Calculated properties

crystal	space group	experiment	functional	result
Pd5Au3	Cmmm	-	r2SCAN	volumetric mass density 14.69 g cm⁻³; formation energy with respect to competing phases 10 meV/atom; crystal binding energy relative to isolated atoms 3.92 eV atom⁻¹; N(E_F) 1.01 per eV per atom
Nd5 Si1 Te5	No. 12	-	r2SCAN	volumetric mass density 6.13 g cm⁻³; formation energy with respect to competing phases 6 meV/atom; N(E_F) 0.24 per eV per atom
Ag2 B1 Ga1 S4	No. 82	-	r2SCAN	volumetric mass density 4.69 g cm⁻³; formation energy with respect to competing phases 22 meV/atom; crystal binding energy relative to isolated atoms 3.79 eV atom⁻¹
Cu1 Dy1 Ga1	No. 12	-	r2SCAN	volumetric mass density 8.77 g cm⁻³; formation energy with respect to competing phases 26 meV/atom; N(E_F) 0.47 per eV per atom
SmVO4	I41/amd	-	r2SCAN	volumetric mass density 5.23 g cm⁻³; formation energy with respect to competing phases -233 meV/atom
scheelite-type strontium molybdate	-	density = 4.662 g/cm³ (scheelite)	vdW-DF-cx	volumetric mass density 4.73 g cm⁻³; formation energy with respect to competing phases -223 meV/atom
ordered CdSn₀.₅Ge₀.₅As₂	No. 82	-	r2SCAN+rVV10	volumetric mass density 5.62 g cm⁻³; formation energy with respect to competing phases 3 meV/atom; crystal binding energy relative to isolated atoms 2.96 eV atom⁻¹
BiScSe3	Pnma	-	r2SCAN+rVV10	volumetric mass density 6.14 g cm⁻³; formation energy with respect to competing phases 17 meV/atom; crystal binding energy relative to isolated atoms 4.15 eV atom⁻¹
Mo9 Ni7 P6	No. 2	-	r2SCAN	volumetric mass density 8.78 g cm⁻³; formation energy with respect to competing phases 19 meV/atom; crystal binding energy relative to isolated atoms 5.17 eV atom⁻¹; N(E_F) 0.65 per eV per atom
As1 Cu8 Ge4 Mg4 Te15	No. 8	-	HSEsol	volumetric mass density 5.50 g cm⁻³; formation energy with respect to competing phases 39 meV/atom
Au1 Pd1 Sn2	No. 164	-	r2SCAN	volumetric mass density 10.54 g cm⁻³; formation energy with respect to competing phases -11 meV/atom; crystal binding energy relative to isolated atoms 3.84 eV atom⁻¹; N(E_F) 0.32 per eV per atom
Au2 Bi1 Er5	No. 140	-	r2SCAN+rVV10	volumetric mass density 11.70 g cm⁻³; formation energy with respect to competing phases 6 meV/atom; N(E_F) 0.78 per eV per atom
ordered Mg₀.₅Hg₀.₅Se₀.₅S₀.₅	No. 156	-	r2SCAN+rVV10	volumetric mass density 5.43 g cm⁻³; formation energy with respect to competing phases 99 meV/atom; crystal binding energy relative to isolated atoms 2.96 eV atom⁻¹
silver indium telluride (AgInTe₂)	No. 115	AgInTe2 (I-42d): cohesive energy = 2.68 eV per atom (heat of atomization); AgInTe2 (chalcopyrite, I-42d): density = 6.12 g/cm³ (X-ray)	r2SCAN+rVV10	volumetric mass density 5.94 g cm⁻³; formation energy with respect to competing phases 10 meV/atom; crystal binding energy relative to isolated atoms 3.02 eV atom⁻¹
Ca7YCo2O12	R3	-	r2SCAN+U	volumetric mass density 4.23 g cm⁻³
Ge2 O6 Zr1	No. 162	-	r2SCAN	volumetric mass density 5.87 g cm⁻³; formation energy with respect to competing phases 35 meV/atom; crystal binding energy relative to isolated atoms 5.83 eV atom⁻¹
Ag1 Cu1 Hg1 Se4 Sn1	No. 82	-	r2SCAN+rVV10	volumetric mass density 6.47 g cm⁻³; formation energy with respect to competing phases 12 meV/atom; crystal binding energy relative to isolated atoms 3.08 eV atom⁻¹
Al24 Ca16 Cr3 O64 Sb1	No. 82	-	r2SCAN	volumetric mass density 2.68 g cm⁻³; formation energy with respect to competing phases 49 meV/atom; crystal binding energy relative to isolated atoms 5.99 eV atom⁻¹; N(E_F) 0.18 per eV per atom
pentanickel tetraphosphide (Ni₅P₄)	No. 186	-	r2SCAN	volumetric mass density 6.46 g cm⁻³; formation energy with respect to competing phases -5 meV/atom; crystal binding energy relative to isolated atoms 4.59 eV atom⁻¹; N(E_F) 0.32 per eV per atom
Ca1 Zr63	No. 229	-	r2SCAN	volumetric mass density 6.43 g cm⁻³; formation energy with respect to competing phases 110 meV/atom; crystal binding energy relative to isolated atoms 5.52 eV atom⁻¹; N(E_F) 1.43 per eV per atom
Ag2Cd3	C2/m	-	r2SCAN	volumetric mass density 9.60 g cm⁻³; formation energy with respect to competing phases 20 meV/atom; crystal binding energy relative to isolated atoms 1.83 eV atom⁻¹; N(E_F) 0.23 per eV per atom
C1 Sc4	No. 164	-	r2SCAN+rVV10	volumetric mass density 3.06 g cm⁻³; formation energy with respect to competing phases 88 meV/atom; crystal binding energy relative to isolated atoms 5.18 eV atom⁻¹; N(E_F) 0.58 per eV per atom
Co1 S4 Ti2	No. 12	-	r2SCAN	volumetric mass density 4.12 g cm⁻³; formation energy with respect to competing phases -4 meV/atom; crystal binding energy relative to isolated atoms 5.04 eV atom⁻¹; N(E_F) 0.38 per eV per atom
O6 Sc1 V2	No. 7	-	r2SCAN+U	volumetric mass density 4.17 g cm⁻³; formation energy with respect to competing phases 92 meV/atom